Simulation summary

r2SCAN+rVV10 run on Y5AuTe4 (No. 87) finished: interband ε2 (3 eV) = 6.1, interband ε2 (5 eV) = 8.4
DFT-r2SCAN run on CaYPt (C2/m) finished: interband ε2 (3 eV) = 6.8, interband ε2 (5 eV) = 5.6